Task: estimate the DFT (r2SCAN) result for an O atom (bonded to 3 Ga; 3.30 Å from the defect) at an O vacancy holding one H (charge +1; as H on metal; the missing O was bonded to 1 In and 2 Ga; nearest metals Ga at 2.0 Å, In at 2.1 Å, Ga at 3.0 Å, Ga at 3.1 Å and Ga at 3.6 Å) in amorphous In-Ga oxide (In:Ga = 1:5) (remark: not checked against measurements; a learned potential made the glass; without the cell's charged background, about 0.2 eV higher per unit of positive charge; with the core hole its sign may differ).
Answer: initial-state ΔBE(O 1s) vs. the O mean in the defect-free film 0.06 eV and change in the atom's initial-state O 1s binding energy on introducing the defect -0.40 eV

Task: estimate the DFT (r2SCAN) result for an O atom (bonded to 1 In, 1 Ga and 2 Zn; 3.11 Å from the defect) at two interstitial H from a split H2 (charge 0; as one H on metal and a hydroxyl; the metals nearest to either H are In at 1.7 Å, Zn at 2.4 Å, Zn at 2.4 Å, In at 2.8 Å and Zn at 3.4 Å) in underdense amorphous InGaZnO4 of density 4.75 g/cm³ (remark: not checked against measurements; a learned potential made the glass; the structure isn't a minimum in HSE06; with the core hole its sign may differ).
Answer: initial-state ΔBE(O 1s) vs. the O mean in the defect-free film 0.76 eV and change in the atom's initial-state O 1s binding energy on introducing the defect -0.03 eV

Q: What does DFT (r2SCAN) give for an O atom (bonded to 2 Ga and 1 Zn; 3.35 Å from the defect) at an O vacancy (charge +2; the missing O was bonded to 3 Ga; nearest metals Ga at 1.9 Å, Ga at 2.8 Å, Ga at 2.9 Å, Ga at 3.1 Å and Ga at 3.6 Å) in a-GaZnO (Ga:Zn = 5:1) (remark: not checked against measurements; a learned potential made the glass; includes a lasting rearrangement of the glass; without the cell's charged background, about 0.2 eV higher per unit of positive charge; with the core hole its sign may differ)?
A: The initial-state ΔBE(O 1s) vs. the O mean in the defect-free film is -0.29 eV and the change in the atom's initial-state O 1s binding energy on introducing the defect is -0.24 eV.

Q: What does DFT (r2SCAN) give for an O atom (bonded to 1 Ga and 3 Zn; 3.66 Å from the defect) at interstitial H (charge -1; as a hydroxyl; nearest metals Zn at 2.3 Å, Zn at 2.4 Å, Ga at 2.6 Å, Zn at 2.6 Å and In at 3.0 Å) in amorphous In-Ga-Zn oxide (In:Ga:Zn = 1:3:6) (remark: not checked against measurements; a learned potential made the glass; metals trap two of the electrons, and in HSE06 such forms are almost never as stable as charge +1; includes a lasting rearrangement of the glass; without the cell's charged background, about 0.2 eV higher per unit of positive charge; with the core hole its sign may differ)?
A: The initial-state ΔBE(O 1s) vs. the O mean in the defect-free film is -0.07 eV and the change in the atom's initial-state O 1s binding energy on introducing the defect is -0.01 eV.

Task: estimate the DFT (r2SCAN) result for an O atom (bonded to 4 Zn; 3.15 Å from the defect) at an O vacancy (charge 0; the missing O was bonded to 5 Zn; nearest metals Zn at 1.9 Å, Zn at 2.0 Å, Zn at 2.1 Å, Zn at 2.4 Å and Zn at 2.6 Å) in a-GaZnO (Ga:Zn = 1:5) (remark: not checked against measurements; a learned potential made the glass; with the core hole its sign may differ).
Answer: initial-state ΔBE(O 1s) vs. the O mean in the defect-free film 0.36 eV and change in the atom's initial-state O 1s binding energy on introducing the defect 0.19 eV

Q: What does DFT (r2SCAN) give for an O atom (bonded to 4 In; 3.44 Å from the defect) at an O vacancy holding one H (charge -1; as H on metal; the missing O was bonded to 3 In; nearest metals In at 1.9 Å, In at 2.0 Å, In at 2.7 Å, Zn at 3.0 Å and Zn at 3.1 Å) in amorphous In-Zn oxide (In:Zn = 2:1) (remark: not checked against measurements; a learned potential made the glass; it may ionize in a larger cell; metals trap two of the electrons, and in HSE06 such forms are almost never as stable as charge +1; without the cell's charged background, about 0.2 eV higher per unit of positive charge; with the core hole its sign may differ)?
A: The initial-state ΔBE(O 1s) vs. the O mean in the defect-free film is 0.83 eV and the change in the atom's initial-state O 1s binding energy on introducing the defect is 0.26 eV.

Task: estimate the DFT (r2SCAN) result for an O atom (bonded to 2 In and 2 Zn; 3.72 Å from the defect) at interstitial H (charge +1; as a hydroxyl; nearest metals Zn at 2.3 Å, Zn at 2.3 Å, In at 2.5 Å, In at 2.6 Å and In at 2.7 Å) in a-InZnO (In:Zn = 5:1) (remark: not checked against measurements; a learned potential made the glass; without the cell's charged background, about 0.2 eV higher per unit of positive charge; with the core hole its sign may differ).
Answer: initial-state ΔBE(O 1s) vs. the O mean in the defect-free film 0.09 eV and change in the atom's initial-state O 1s binding energy on introducing the defect 0.19 eV

Task: estimate the DFT (r2SCAN) result for an O atom (bonded to 2 Ga and 2 Zn; 2.91 Å from the defect) at interstitial H (charge -1; as H on metal; nearest metals Ga at 1.6 Å, Zn at 1.9 Å, Ga at 3.0 Å, Ga at 3.3 Å and Ga at 3.6 Å) in amorphous Ga-Zn oxide (Ga:Zn = 2:1) (remark: not checked against measurements; a learned potential made the glass; usually not the lowest form at this charge; includes a lasting rearrangement of the glass; without the cell's charged background, about 0.2 eV higher per unit of positive charge; with the core hole its sign may differ).
Answer: initial-state ΔBE(O 1s) vs. the O mean in the defect-free film -0.06 eV and change in the atom's initial-state O 1s binding energy on introducing the defect 0.02 eV

Q: What does DFT (r2SCAN) give for an O atom (bonded to 2 In and 1 Ga; 3.49 Å from the defect) at an O vacancy holding one H (charge -1; as H on metal; the missing O was bonded to 4 In; nearest metals In at 2.0 Å, In at 2.2 Å, In at 2.4 Å, In at 2.6 Å and Ga at 3.4 Å) in amorphous In-Ga oxide (In:Ga = 2:1) (remark: not checked against measurements; a learned potential made the glass; it may ionize in a larger cell; metals trap two of the electrons, and in HSE06 such forms are almost never as stable as charge +1; includes a lasting rearrangement of the glass; without the cell's charged background, about 0.2 eV higher per unit of positive charge; with the core hole its sign may differ)?
A: The initial-state ΔBE(O 1s) vs. the O mean in the defect-free film is 0.10 eV and the change in the atom's initial-state O 1s binding energy on introducing the defect is 0.38 eV.

Task: estimate the DFT (r2SCAN) result for an O atom (bonded to 1 In, 1 Ga and 1 Zn; 3.71 Å from the defect) at an O vacancy (charge 0; the missing O was bonded to 1 In, 2 Ga and 1 Zn; nearest metals In at 1.6 Å, Ga at 2.0 Å, Zn at 2.1 Å, Ga at 2.2 Å and Zn at 3.6 Å) in amorphous In-Ga-Zn oxide (In:Ga:Zn = 1:3:2) (remark: not checked against measurements; a learned potential made the glass; with the core hole its sign may differ).
Answer: initial-state ΔBE(O 1s) vs. the O mean in the defect-free film -0.67 eV and change in the atom's initial-state O 1s binding energy on introducing the defect -0.10 eV

Task: estimate the DFT (r2SCAN) result for an O atom (bonded to 2 In and 2 Zn; 2.43 Å from the defect) at an O vacancy holding one H (charge -1; as H on metal; the missing O was bonded to 3 In and 1 Zn; nearest metals In at 2.0 Å, In at 2.0 Å, Zn at 2.3 Å, In at 2.7 Å and Zn at 3.2 Å) in a-In–Ga–Zn–O with cation ratio In:Ga:Zn = 4:2:3 (remark: not checked against measurements; a learned potential made the glass; it may ionize in a larger cell; metals trap two of the electrons, and in HSE06 such forms are almost never as stable as charge +1; without the cell's charged background, about 0.2 eV higher per unit of positive charge; with the core hole its sign may differ).
Answer: initial-state ΔBE(O 1s) vs. the O mean in the defect-free film -0.59 eV and change in the atom's initial-state O 1s binding energy on introducing the defect -0.08 eV

Q: What does DFT (r2SCAN) give for an O atom (bonded to 1 In, 1 Ga and 1 Zn; to 2 In, 1 Ga and 1 Zn without the defect; 3.78 Å from the defect) at an O vacancy (charge 0; the missing O was bonded to 3 In and 1 Zn; nearest metals In at 1.9 Å, Zn at 1.9 Å, In at 2.1 Å, In at 3.2 Å and Zn at 3.5 Å) in a-In–Ga–Zn–O with cation ratio In:Ga:Zn = 3:2:1 (remark: not checked against measurements; a learned potential made the glass; it may ionize in a larger cell; with the core hole its sign may differ)?
A: The initial-state ΔBE(O 1s) vs. the O mean in the defect-free film is -0.42 eV and the change in the atom's initial-state O 1s binding energy on introducing the defect is -0.24 eV.